Calculated properties

DFT (r2SCAN) gives Ca2NiN2 in C2/m (-1% uniaxial strain along [010]) a density of states within about 0.2 eV of the Fermi level of 0.253 states/eV per atom.
DFT (r2SCAN) predicts that La3YAu4Pb4 in C2/m (on the lattice of La3YAu4Ge4) has a density of states within about 0.4 eV of the Fermi level of 0.470 states/eV per atom.
DFT-PBEsol gives monoclinic PbNiNa₂O₄ in P2/m, #10 a formation energy of -1.16 eV/atom.
r2SCAN+rVV10 predicts that tetragonal Zn₂FeMn in I4/mmm, #139 (P = 3 GPa) has a density of states within about 0.2 eV of the Fermi level of 0.485 states/eV per atom, a mean Fermi velocity of 5.237 10⁵ m/s, a spin polarisation near the Fermi level of -50.68 % and a largest spin moment on one atom of 3.492 μB.